DFT results

## zinc blende indium(III) phosphide, magnesium–vacancy defect pair (Mg_In–V_P), charge +1, spin 1/2, about C3v symmetry, nucleus: In with 4 P at 2.55 to 2.59 Å, 4.02 Å from the atom with the most spin, mean of 6 alike
DD-PBE0 on HSE06 geometries results
remark: this charge is never the stable one; the isotropic part lacks core polarization
isotropic ¹¹⁵In hyperfine coupling a: 43.3 MHz
axial ¹¹⁵In hyperfine coupling b (A∥ = a + 2b): 2.52 MHz

## bixbyite indium(III) oxide (space group Ia-3, #206), beryllium atom occupying an indium lattice site (Be_In), charge +1, spin 1, on the In site with 6 O at a mean 2.19 Å, about C1 symmetry, nucleus: In with 6 O at 2.14 to 2.32 Å, 2.24 Å from the atom with the most spin
DFT-HSE06 results
remark: a lower, rearranged state exists; the isotropic part lacks core polarization
isotropic ¹¹⁵In hyperfine coupling a: -37.8 MHz
axial ¹¹⁵In hyperfine coupling b (A∥ = a + 2b): -1.03 MHz